Simulation summary

| Crystal | Symmetry | Case | Theory | Remark | Result |
|---|---|---|---|---|---|
| 4H-carborundum | P6_3mc, #186 | V_C–Ge_Si center, 4H polytype, charge -2, on the C site with 4 Si at 1.89 Å and the Si site with 4 C at 1.89 to 1.90 Å, atom: Ge with 3 C at 2.00 to 2.04 Å and 1 Si at 2.55 Å, part of the defect | r²SCAN ΔSCF | such values missed their lab check | Ge 2p XPS chemical shift vs. Ge on the Si site (q = 0) -1.78 eV; initial-state Ge 2p binding-energy shift with respect to the Ge_Si defect with charge 0 -1.52 eV; final-state contribution to the Ge 2p core-level shift relative to Ge on the Si site in charge state 0 -0.26 eV |
| amorphous Ga-Zn-O with Ga:Zn = 2:1 | - | O atom (bonded to 3 Ga and 1 Zn; 3.79 Å from the defect) at interstitial H (charge +1; as a hydroxyl; nearest metals Ga at 2.3 Å, Zn at 2.6 Å, Zn at 2.6 Å, Ga at 3.1 Å and Zn at 3.1 Å) | HSE06 on r²SCAN geometries | such values missed their lab check; a learned potential made the glass; the sign means little, as η is near 1 | ¹⁷O QCC (C_Q) 2.58 MHz |
| polar orthorhombic (Pca21) Hf0.5Zr0.5O2 with Ba on 3.12% of the cation sites and compensating vacancies on 1.56% of the O sites | - | (001) film at 0% biaxial strain, one quasi-random Zr16Hf15BaO63 cell, uniform polarization reversal with the polar and spacer layers swapping roles | r²SCAN+rVV10 | - | mean anion displacement relative to the cations 0.536 Å; effective charge per anion over the polarization reversal path -1.96 e |
| third activated complex of the reaction in which H3PO4 splits the silicon–oxygen bond of SiF3-OSiH3 (a cluster mimicking SiO2) in aqueous solution | - | 4 further explicit waters, etchant at 1 mol/L, associative path; at this point: H transfer | ωB97M-V/SMD//B3LYP-D4 | - | Wiberg bond order between the central Si and the leaving O 0.46; charge of the central Si in Knizia's intrinsic atomic orbital scheme 1.95 e; net atomic charge of the leaving O from IAO population analysis -0.90 e |
| reaction Sc(MeCp)* → Sc* + (MeCp)* on Sc/Si-terminated ScSi(010) (axes c < a < b) | - | - | r²SCAN+rVV10//rev-vdW-DF2 | the same calculation in rev-vdW-DF2 missed its lab check; the saddle has no imaginary mode on a rigid slab; DFT didn't follow the whole path | activation energy (E_a) relative to the adsorbed reactant state 1.23 eV |
| Si(100)-(2×1)-H with singly H-terminated dimer atoms | - | reaction Si-H* + Sb(NMe2)3 → Si-Sb(NMe2)2* + HNMe2 (ligand exchange on a hydrogen-ended surface), surface cell area 1.18 nm² | rev-vdW-DF2//r²SCAN+rVV10 | not checked against measurements | activation barrier from the adsorbed state 0.45 eV; TS energy vs. separated reactants -0.13 eV; reverse barrier from the adsorbed products 0.45 eV |
| gaseous BBr(CH2CH3)2 | - | - | ωB97X-D3(BJ) | - | dipole moment μ 1.91 D |
| near-interface Si dangling bond (three O neighbours) with an extra H, SiO2 on Si(110) model 2 | - | within non-crystalline SiO2, 3.5 Å from interface no. 1 | HSE06 | one site in one model | net spin magnetic moment in charge state 0 0.00 μB |
| HBr-mediated Cd–S bond scission in the CdS model cluster Cd(OH)(H2O)2-SH in water | - | with 3 extra waters treated explicitly, 1 mol L⁻¹ preassembled etchant, metal first coordinates the incoming group | ωB97M-V/C-PCM//B3LYP-D4 | this method missed its lab check; includes the metal's uptake of water; the metal may hold too few waters | G(reactant complex) − G(separated reactants) at 25 °C -88.8 kJ/mol; first transition-state free energy referenced to the reactants at infinite separation (cadmium–bromine bond formation, 25 °C) -86.3 kJ/mol; intermediate free energy referenced to the free reactants (bond not yet broken, entering group other than water bonded to the metal, 25 °C) -103.5 kJ/mol; relative free energy of TS2 at 25 °C (Cd-S cleavage, separated reactants taken as zero) -54.4 kJ/mol; Gibbs free energy change from the separated reactants to the product complex at 25 °C -67.8 kJ/mol |
| the 180° domain wall on (010) in polar orthorhombic (Pca21) Zr0.875Ce0.125O2 | - | with the tetragonal pattern kept and the polar layers in register, one random arrangement of 216 sites | r²SCAN+rVV10 | not checked against measurements; the walls aren't all flat | wall energy 183 mJ/m² |
| AsH3 adsorbed on bare hexagonal La2O3(0001) | - | coverage 0.83 per nm², intact | RPBE-D3//r²SCAN+rVV10 | not checked against measurements | adsorbate binding energy E_b (more negative = stronger binding) -0.33 eV |
| InGaZnO4 (R3m) with [Sb_Zn] = 4.9×10²⁰ cm⁻³ (4% of all Zn sites) | - | Ga/Zn layer-ordered crystal, periodic neutral dopants on C_s sites, pristine r2SCAN cell, no SOC | LAK on r²SCAN geometries | not checked against measurements | impurity potential seen by electrons 0.80 eV from E_C at a crystal momentum transfer of 0.50 Å⁻¹ (rms matrix element × V_cell) 170 eV Å³ |
| atomic W adsorbed on Si-terminated tetragonal WSi2(112) precovered with 14.5 Si per nm² | - | 1.24 nm² cell | rev-vdW-DF2 | an adsorbed state may be short-lived; the search may have missed a lower arrangement of the layer | total net Bader charge summed over the adsorbate atoms 0.15 e; adsorption-induced work function shift Δφ -0.01 eV; top harmonic vibrational frequency of the adsorbed species 152 1/cm |
| amorphous mixed oxide of indium, gallium and zinc in the atomic proportions 2:1:1 | - | In atom (neighbours O at 2.11, 2.18, 2.20, 2.21, 2.25 and 2.64 Å; nearest metal Zn at 3.24 Å; 3.97 Å from the defect) at an O vacancy with one H 2.3 Å away (charge 0; as H on metal; the missing O was bonded to 4 In; the metals nearest to the vacant site are In at 1.9 Å, In at 2.3 Å, In at 2.6 Å, In at 2.8 Å and In at 3.5 Å) | HSE06 on r²SCAN geometries | a learned potential made the glass; this form is never the stable one in HSE06 | s-orbital spin population in the atom's PAW sphere 0.002 electrons; spin-up minus spin-down p occupancy of the atom's PAW sphere 0.001 electrons; local d spin magnetization in the PAW sphere 0.000 electrons |
| adsorbate-free Ta (110) facet | - | surface Ta atom (bonded to 10 Ta, and to 2 Cl and Ta of the adsorbate; level with the adsorbate-free surface's top heavy atom) beside reacted TaCl5 (split into Cl3Ta (on Ta) and 2 × Cl (on Ta)), at a coverage of 0.81/nm² | RPBE ΔSCF on r²SCAN+rVV10 geometries | its lab check passed, but had no case like this; other products may be lower | Ta 4f7/2 core-level binding energy (CLBE, Fermi-level reference, aligned to one measured peak) 21.94 eV; ΔBE(Ta 4f7/2) vs. the substrate peak 0.37 eV |
| Cd(OH)(H2O)2–TeH + H2O (aqueous Cd–Te cleavage, CdTe cluster model) | - | hydrolyzed in pure water, 3 more waters included explicitly | r²SCAN-D4/SMD//B3LYP-D4 | this method missed its lab check; a structure keeps a stray imaginary mode; includes the metal's uptake of water; the metal may hold too few waters | G(reactant complex) − G(separated reactants) at 25 °C -15.4 kJ/mol; free energy barrier to Cd–Te bond breaking measured from the isolated reactants at 25 °C 46.8 kJ/mol; Gibbs free energy change from the separated reactants to the product complex at 25 °C 40.1 kJ/mol |
| amorphous In-Ga-O with In:Ga = 1:1 | - | In atom (bonded to 5 O; 3.27 Å from the defect) at interstitial H (charge -1; as H on metal; nearest metals Ga at 1.5 Å, Ga at 1.7 Å, Ga at 2.9 Å, In at 3.0 Å and In at 3.3 Å) | r2SCAN | not checked against measurements; a learned potential made the glass; usually not the lowest form at this charge; without the cell's charged background, about 0.2 eV higher per unit of positive charge; with the core hole its sign may differ | initial-state indium 1s core-electron binding energy minus its mean value in the film without defects -0.10 eV; initial-state ΔBE(In 1s) vs. the same atom without the defect 0.22 eV |
| pristine p(2×2)-reconstructed Ge(100) with buckled dimers | - | O atom (bonded to 2 O) of intact adsorbed O3, at a coverage of 0.78/nm² | PBEsol ΔSCF on r²SCAN+rVV10 geometries | at best metastable, as a reacted form is lower; less sure, as electrons probably drifted into a level that the hole pulls down | BE(O 1s) relative to E_vac of the surface prior to adsorption (single-line experimental calibration) 537.96 eV |
| F-terminated amorphous HfO2 (6.7 F nm⁻²) | - | F atom (bonded to Si) of intact adsorbed SiF4, at a coverage of 0.84/nm² | PBEsol ΔSCF on r²SCAN+rVV10 geometries | its lab check passed, but had no case like this; one small patch, and a learned potential made the glass; the surface is metastable, as it has a lower form; a bond of the surface opens | BE(F 1s) relative to E_vac of the surface prior to adsorption (single-line experimental calibration) 692.04 eV |
| N2H4(a) → NH2NH(a) + H(a) on Rh(211) precovered with 1.7 hexafluoroacetylacetonato ligands/nm² | - | 1.78 nm² cell, hfac: hexafluoroacetylacetonate | harmonic transition-state theory on r²SCAN+rVV10//rev-vdW-DF2 | the same calculation in rev-vdW-DF2 missed its lab check on clean surfaces' barriers; the layer rearranges into a higher form than its reference, and a lower one may exist; the layer has a lower arrangement that the search missed; the barrier may be too high, as the path starts above the reactants' lowest state; the search may have missed a lower arrangement of the layer; the slab's lower magnetic state isn't used | log₁₀ of the forward rate constant k_f (s⁻¹) at 200 °C 0.7; log₁₀ of the forward rate constant k_f (s⁻¹) at 300 °C 3.0; log₁₀ of the forward rate constant k_f (s⁻¹) at 400 °C 4.6; base-10 logarithm of the per-site reverse rate constant in s⁻¹ at 300 °C and unit coverages 2.1 |
| niobium disilicide | P6_222, #180 | bismuth impurity atoms dissolved, rich limits from the elemental reference phases or the onset of spontaneous vacancy formation, neglecting secondary compound phases | PBEsol on r²SCAN geometries | the same calculation in r2SCAN missed its lab check | Q (V_Si mechanism, equilibrium, Nb-rich, from the most stable site) 2.23 eV; equilibrium activation energy Q for diffusion via Si vacancies in the Si-rich limit, measured from its lowest-energy site 3.22 eV |
| rutile TiO2 with 1 Ti replaced by V and 1 O by N in a supercell of 16 formula units | - | lowest-energy configuration in the search, zero-stress geometry, symmetry Cm, a ≤ b along the parent rutile axes | LDA | the same calculation in PBEsol on the r2SCAN+rVV10 structure missed its lab check | ε_∞,aa 7.60; ε^∞_bb 7.60; high-frequency dielectric constant along c 8.95 |
| reaction [Y(C2H3O2)(H2O)6]²⁺ ⇌ [Y(C2H3O2)(OH)(H2O)5]⁺ + H⁺ in aqueous solution | - | ligand, in any protonation state: acetate | PBE0-D3(BJ)/SMD//B3LYP-D4 with no outer waters and a literature proton hydration energy | the same calculation in ωB97M-V/SMD missed its lab check; the method's mean absolute error on like measurements is 4.1 log units | acid dissociation constant (pKa) at 25 °C 9.8 |
| melt-quenched amorphous InGaZnO4 (quench rate 3 K/ps) | - | O atom (bonded to 1 In, 1 Ga and 1 Zn; 2.60 Å from the defect) at an O vacancy with one H 3.7 Å away (charge -1; as H on metal; the missing O was bonded to 1 In, 1 Ga and 2 Zn; the metals nearest to the vacant site are Ga at 1.2 Å, Ga at 1.7 Å, Ga at 2.8 Å, Zn at 3.0 Å and In at 3.3 Å) | r2SCAN | not checked against measurements; a learned potential made the glass; it may ionize in a larger cell; metals trap two of the electrons, and in HSE06 such forms are almost never as stable as charge +1; without the cell's charged background, about 0.2 eV higher per unit of positive charge; with the core hole its sign may differ | initial-state oxygen 1s core-electron binding energy minus its mean value in the film without defects -0.26 eV; initial-state ΔBE(O 1s) vs. the same atom without the defect 0.01 eV |
| amorphous In-Zn oxide (In:Zn = 1:5) | - | O atom (bonded to 4 Zn at 1.92 to 2.01 Å), defect-free, quenched sample 5 | LAK on r²SCAN geometries | such values missed their lab check; a learned potential made the glass | ¹⁷O QCC (C_Q) 1.91 MHz |
| hafnium zirconate | Pc, #7 | Y_Zr–F_O center, polar orthorhombic phase, Hf and Zr in alternate (001) planes, charge -1, spin 1/2, on the O site with 1 Hf and 2 Zr at a mean 2.11 Å, about C1 symmetry, nucleus: Zr with 6 O at 2.11 to 2.40 Å and 1 F at 2.19 Å, with the most spin | HSE06 | hardly checked against measurements for such a metal; this charge is never the stable one; much of the isotropic part may be the PAW potential's error; the isotropic part is numerically unsure by about 3 MHz; the orbital term is left out, and may be large; the isotropic part lacks core polarization | a_iso(⁹¹Zr) 90.0 MHz |
| a free-standing (111) film of 6 cation layers cut from polar orthorhombic (Pca21) Hf0.5Zr0.5O2 | - | polar axis c, Hf and Zr in alternate planes, with 1 × (OH⁻ added on the positive face and H⁺ added on the negative face), doped with 1 Ge for Hf per 45 Å² cell, dopants in the middle layers | r²SCAN on r²SCAN+rVV10 geometries | not checked against measurements | ΔE_sol(Ge) (rutile GeO2 in, monoclinic HfO2 out) 1.116 eV per Ge |
| substitutional nitrogen (N_O) near the interface in an amorphous HfO2-on-SiO2 stack, both layers amorphous | - | at a depth of 0.7 Å in amorphous HfO2 from interface 1, with 1 Hf and 1 Si nearest neighbors | HSE06 | one site in one model | net spin magnetic moment in charge state -1 0.00 μB; length of the shortest bond formed by the N atom, with Si, charge state -1 1.671 Å; intrinsic atomic orbital charge, N atom, q = -1 -1.06 e |
| carbon-doped GaSb (F-43m) with a dopant concentration of 2.7×10²⁰ atoms/cm³ (1.56% of the antimony replaced) | - | without spin-orbit coupling, r2SCAN+rVV10 cell size and shape kept as before doping, periodically spaced neutral dopants | TASK on r²SCAN geometries | not checked against measurements | valence band maximum relative to the Fermi level 0.166 eV; energy difference between the conduction band edge and the Fermi level (E_c − E_F) 0.953 eV |
| amorphous mixed oxide of indium, gallium and zinc in the atomic proportions 1:1:2 | - | H atom (of a hydroxyl; nearest O at 0.995 and 1.73 Å; its O has Zn at 2.09 Å (which has 4 O), In at 2.16 Å (6 O), In at 2.32 Å (5 O)) at interstitial H (charge +1; as a hydroxyl; nearest metals Zn at 2.5 Å, Zn at 2.5 Å, In at 2.7 Å, In at 2.7 Å and In at 2.7 Å) | r2SCAN | such values missed their lab check, which had only other elements; a learned potential made the glass; includes a lasting rearrangement of the glass | ²H quadrupole coupling constant C_Q 0.204 MHz; η (EFG) 0.07 |
| adsorbate-free Ir (111) facet | - | surface Ir atom (bonded to 9 Ir, and to Cl and Mo of the adsorbate; 0.1 Å above the adsorbate-free surface's top heavy atom) beside the adsorbed product of the step MoCl4* → MoCl3* + Cl* (earlier: MoCl5 dissociates at its bond to Cl), at a coverage of 0.98/nm² | RPBE ΔSCF on r²SCAN+rVV10 geometries | its lab check passed, but had no case like this; the product may have lower forms | Ir 4f7/2 core-level binding energy (CLBE, Fermi-level reference, aligned to one measured peak) 60.60 eV; ΔBE(Ir 4f7/2) vs. the substrate peak -0.21 eV |
| trigonal tungsten hemicarbide | P-31m | substitutional Mn on the C site, lowest-energy inequivalent site | r2SCAN | - | net Bader charge of manganese -0.23 e; Mn magnetic moment 0 μB; defect relaxation volume 8.7 Å^3; shortest Mn-W interatomic distance 2.21 Å |